A15 Mo3Sn, Cr replacing Mo (Cr_{Mo}), 1 in 24 by r²SCAN -> energy of substitution 0.76 eV
Ti3MoC3N(11-20) surface (space group R3m), 7.6 Å film by HSE12s -> density of electronic states g(E) within roughly 0.2 eV on either side of the Fermi level 0.269 states/eV per atom
Sr3Cu2In4(110) surface (space group C2/m), 12.9 Å film by r²SCAN (remark: doubtful: the cells may differ in a second way, such as a distortion that only some of them made, so their differences needn't come from the stated change) -> density of electronic states g(E) within roughly 0.2 eV on either side of the Fermi level 0.690 states/eV per atom
Ga4TeSeS2 (space group Pm) by HSE06+D3 -> computed smallest direct gap 1.905 eV
Ga6P4AsSb (space group P3m1), Te replacing P (Te_{P}) (site 4 of 4), 1 in 16 by DFT-LDA -> computed E_gap (HOMO-LUMO) 0.000 eV
Sc2TiRh5B2 (space group P4/mbm), Se replacing B (Se_{B}), 1 in 8 by HISS -> density of electronic states g(E) within roughly 0.4 eV on either side of the Fermi level 0.196 states/eV per atom
Sr3Cr2O8 (space group R-3m), neutral O vacancy (V_{O}) (5-fold site), 26-atom cell by r²SCAN -> density of electronic states g(E) within roughly 0.4 eV on either side of the Fermi level 0.198 states/eV per atom, degree of spin polarisation around EF 99.92 %, total magnetic moment per cell 6 μ_B, maximum local spin moment 1.577 μ_B
WTi2O6 (space group C222), Nb substituting for W, 1 in 4 by r²SCAN -> density of electronic states g(E) within roughly 0.4 eV on either side of the Fermi level 0.310 states/eV per atom, degree of spin polarisation around EF 50.43 %, total magnetic moment per cell 6.982 μ_B, maximum local spin moment 0.572 μ_B
SrSnTeO6(11-20) surface (space group P312), 5.3 Å film by HISS+SOC -> computed bandgap 4.61 eV
LiMnIrO6(11-20) surface (space group P312), 10.0 Å film by r²SCAN+rVV10 -> VBM depth below vacuum 6.85 eV
BaCaSbBr (space group R-3m), neutral Br vacancy, 32-atom cell by r²SCAN -> average outward displacement of the defect's nearest neighbors 0.144 angstrom, maximum host-atom displacement 0.266 angstrom
Cu2GaFeS4 (space group C2) by r²SCAN -> average volume per atom 18.5 Å3/atom
V2NbMoTe8 (space group Pmm2), neutral H interstitial (H_{i}), 24-atom cell by HISS -> total magnetic moment per cell 3.368 μ_B, maximum local spin moment 2.063 μ_B
Ti2Mo5 (space group R-3m) by EAM (force field) -> elastic constant C44 88.59 GPa, Poisson's ratio (Hill) 0.291, longitudinal sound velocity vl (polycrystalline) 6.191 km/s, aggregate shear-wave velocity VS 3.360 km/s, θD from elastic constants 441.6 K
Zr4RhCu3 (space group R-3m), Pt replacing Rh (Pt_{Rh}), 1 in 4 by HSEsol -> density of electronic states g(E) within roughly 0.4 eV on either side of the Fermi level 0.627 states/eV per atom
SrLaGa2(010) surface (space group P21/m), 6.5 Å film by GGA-PBEsol -> γ_surf 0.88 J m⁻²
CrIr2 (space group P-62m) by PET-OMat-S (machine-learned potential) -> average volume per atom 13.6 Å3/atom
Li2O (space group P42/mnm), (001) surface, 18.4 Å film by mTASK -> VBM depth below vacuum 4.68 eV
hexagonal barium bromide(10-10) surface, 21.9 Å film by vdW-DF-cx -> conduction band minimum below the vacuum level 2.44 eV
Zr3V3C (space group Fd-3m), B replacing C (B_{C}), 1 in 4 by HSE -> energy of substitution 1.19 eV
SrAgP (space group P63/mmc), (11-20) surface, 4.4 Å film by r²SCAN+D4+SOC (remark: doubtful: it includes the strain energy of another functional's geometry) -> γ_surf 0.98 J m⁻²
AgSnBi(100) surface (space group I4mm), 8.4 Å film by r²SCAN -> density of electronic states g(E) within roughly 0.2 eV on either side of the Fermi level 0.476 states/eV per atom
iron digermanide (space group I4/mcm), Ru replacing Ge (Ru_{Ge}), 1 in 16 by HSE -> energy of substitution 0.41 eV
CaMgAuIn(110) surface (space group C2/m), 4.1 Å film by HSE (remark: doubtful: it includes the strain energy of another functional's geometry) -> γ_surf 0.84 J m⁻²